Computed values

Compound & Symmetry & Case & Functional & Remark & Result \\
\hline
Sr4SeTe2S & Cmmm & - & LDA+SOC & - & energy of formation -1.93 eV/atom \\
Sr2AlNbO6 & Fm-3m & -1% biaxial strain in the (110) plane & DFT (PBEsol) & - & volume 11.5 Å³/atom \\
Li2 Se3 Sn1 Sr1 Te1 & Cm & - & DFT (LDA) & - & energy of formation -1.07 eV/atom \\
ordered In$_{0.25}$Al$_{0.75}$Sb & P3m1 & (11-20) biaxial strain, ε$_∥$ = +3%, ε$_⊥$ = 0 & DFT (r2SCAN) & - & lowest optical phonon at the zone centre (negative if imaginary) 36.56 cm⁻¹ \\
In1 Lu1 Se2 & R3m & (0001) biaxial strain, ε = +1% & r2SCAN+rVV10 & - & volume 27.4 Å³/atom \\
Cd1 Cs2 I6 Sn1 & Fm-3m & - & hybrid DFT (HSE06) & - & density 4.565 g/cm³; mean distance to the nearest neighbour 3.274 Å; lattice constant a 12.23 Å; mean distance from the I site to its 2 nearest neighbours 3.058 Å \\
MgZn3O4 & P-4m2 & - & DFT (PBEsol) & doubtful & static permittivity 8.9 \\
ordered Hg$_{0.25}$Cd$_{0.75}$Se & P-43m & - & Stillinger-Weber (force field) & - & volume 27.8 Å³/atom \\